crystal  case  functional  remark  F 1s core ionization energy (relative to the vacuum level of the surface with no adsorbate, calibrated using one experimental peak) [eV]
clean (001) face of HfO2 in the monoclinic phase  F atom (bonded to Mo; F-Mo 1.81 Å; one of 2 alike) of intact adsorbed MoF6, coverage 0.95 per nm²  HSE06 ΔSCF on r²SCAN+rVV10 geometries  its lab check passed, but had no case like this; the surface is metastable, as it has a lower form; partly dissociated, with a bond stretched by over 18%; at best metastable, as a reacted form is lower; a bond of the surface opens; less sure, as electrons probably drifted into a level that the hole pulls down  691.40